Simulation summary

- ZrSiO4 in I41/amd, Y on Zr's site, charge -1, atom: O with 1 Si at 1.61 Å, 1 Zr at 2.19 Å and 1 Y at 2.23 Å, 2.2 Å from the defect: HSE06 ΔSCF on r2SCAN geometries (remark: such values missed their lab check) binding-energy shift of the O 1s photoemission peak from its position in the defect-free material -0.61 eV
- a parallel bilayer of GaSe-type AlSe on SnS2 in AbC AbbA stacking, sites lettered from the bottom, anions in capitals, strained to a common lattice: optB86b-vdW (remark: not checked against measurements) valence-band maximum (VBM) vs. vacuum above the slab -5.972 eV, conduction band minimum relative to the top vacuum level -5.301 eV
- α-cristobalite SiO2(101) surface with 4.9 single silanol groups per nm², C atom (in C4H10AlO3; bonded to 2 H, O and C) of the adsorbed product of the step O-AlEt2* + O3 → O-AlEt(OOOEt)* (earlier: AlEt3 monomer binds at O-H and loses Et as C2H6), coverage 0.61 per nm²: PBEsol ΔSCF on r2SCAN+rVV10 geometries (remark: its lab check passed, but had no case like this; the product may have lower forms) binding energy E_b of the carbon 1s level with respect to the vacuum level of the surface without adsorbates (calibrated to one measured line) 291.32 eV
- Si–Si bond breaking by F⁻ attack on Si(OH)3-Si(SiH3)3 in water (cluster model for Si), 3 further explicit waters, etchant at 1 mol/L, associative path: PBE0-D3(BJ)/SMD//B3LYP-D4 (remark: this method missed its lab check; the vibrations don't confirm a saddle) ΔG‡ of TS2 (Si–Si scission, 25 °C) measured from the separated reactants 30.0 kJ/mol
- the gas-phase protolysis MoCl5 + PH3 → Mo(PH2)Cl4 + HCl: ωB97M-V//ωB97X-D3(BJ) (remark: this method missed its lab check on transition metals' reaction enthalpies) ΔH of reaction at 298 K 11.5 kJ/mol, reaction Gibbs energy Δ_rG at 100 °C and 1 bar 13.7 kJ/mol, reaction Gibbs energy Δ_rG at 200 °C and 1 bar 13.9 kJ/mol, reaction Gibbs energy Δ_rG at 300 °C and 1 bar 13.9 kJ/mol, reaction Gibbs energy Δ_rG at 400 °C and 1 bar 13.7 kJ/mol
- gaseous TiF, name: titanium monofluoride: binary-encounter-Bethe (BEB) theory on G0W0 levels//ωB97X-D3(BJ) (remark: not checked against measurements) peak electron-impact total ionization cross section (TICS) 6.03 Å², electron kinetic energy at the ionisation cross-section peak (E_peak) 79 eV
- gas-phase reaction of Rh(CH2CHCH2)(CO)2 with CH3C(O)OH to form Rh(CH3C(O)O)(CO)2 by proton transfer and CH3CHCH2 elimination: PW6B95-D3(BJ)//ωB97X-D3(BJ) (remark: the same calculation in ωB97M-V missed its lab check on transition metals' reaction enthalpies) ΔH of reaction at 298 K -10.3 kJ/mol
- monoclinic β polymorph of Ga2O3 (C2/m) with Ga-site As doping (site fraction 8.33%, dopant density 3.2×10²¹/cm³), periodic array of neutral dopants, site beside 6 O, at the undoped r2SCAN lattice, site symmetry m, no spin-orbit coupling: TASK on r2SCAN geometries (remark: not checked against measurements) calculated mean energy of the in-gap dopant band (VBM = 0) 2.00 eV, calculated in-gap impurity band minimum (energy above the VBM) 1.52 eV, calculated in-gap impurity band maximum above the valence band edge 2.19 eV, in-gap impurity band filling 100 %, proportion of the impurity-induced gap states residing on arsenic 30 %, fraction of the in-gap impurity band localized on the nearest neighbors of As 59 %
- rutile SnO2 in P42/mnm, Pd on Sn's site, in its lowest form at each charge: r²SCAN (remark: not checked against measurements) minimum principal component of the elastic dipole tensor for q = 0 (positive = expansive) -6.1 eV, second-largest principal component of the elastic dipole tensor for charge state 0 (positive if the defect expands the lattice) -5.3 eV, highest principal component of the elastic dipole tensor, P_max (charge state 0, positive for expansion of the host) -4.5 eV
- In-Zn-O in the amorphous phase (In:Zn at. ratio 1:2), O atom (bonded to 2 In and 1 Zn; to 2 In and 2 Zn without the defect; 3.26 Å from the defect) at an O vacancy holding one H (charge -1; as H on metal; the missing O was bonded to 3 In and 2 Zn; nearest metals In at 1.8 Å, Zn at 2.1 Å, In at 2.3 Å, In at 2.8 Å and Zn at 2.9 Å): HSE06 on r2SCAN geometries (remark: such values missed their lab check; a learned potential made the glass; it may ionize in a larger cell; metals trap two of the electrons, and in HSE06 such forms are almost never as stable as charge +1) C_Q (e²qQ/h) of ¹⁷O 5.51 MHz
- homogeneous gas-phase protolytic reaction between TaH2(CH3O)3 and H2 producing TaH3(CH3O)2 and CH3OH: PW6B95-D3(BJ)//ωB97X-D3(BJ) (remark: the same calculation in ωB97M-V missed its lab check on transition metals' reaction enthalpies) ΔH of reaction at 298 K 137.9 kJ/mol
- polar orthorhombic (Pca21) Hf0.5Zr0.5O2 with La on 6.25% of the cation sites and Ta on 6.25% of the cation sites, (001) film at +2% biaxial strain, one quasi-random Hf14Zr14La2Ta2O64 cell: r2SCAN+rVV10 (remark: not checked against measurements) calculated bandgap energy (counting any defect levels) 4.16 eV